First-principles data

When an O atom (bonded to 1 In and 2 Zn; 3.76 Å from the defect) at an O vacancy (charge +2; the missing O was bonded to 2 In, 1 Ga and 1 Zn; nearest metals Zn at 2.0 Å, In at 2.4 Å, Ga at 2.6 Å, In at 2.8 Å and Zn at 3.2 Å) in a-InGaZnO4 obtained at a quenching rate of 3 K ps⁻¹ is calculated with r2SCAN meta-GGA (remark: such values missed their lab check; a learned potential made the glass), the C_Q (e²qQ/h) of ¹⁷O is 4.20 MHz and the quadrupolar asymmetry parameter ηQ is 0.33.